Computed values

| crystal | symmetry | case | theory | specific surface energy [J/m2] |
|---|---|---|---|---|
| trigonal Pt3NiAl5 (11-20) surface | P3m1 | film 8.3 angstroms in thickness | DFT (PBEsol) | 1.50 |